Calculated properties

We ran PBEsol+SOC on Pt8CuMn (No. 83) (remark: not the ground state; doubtful: it includes the strain energy of another functional's geometry) and found that its mixing enthalpy with respect to I4/m CuPt4 and I4/m MnPt4 is -7.828 meV atom⁻¹.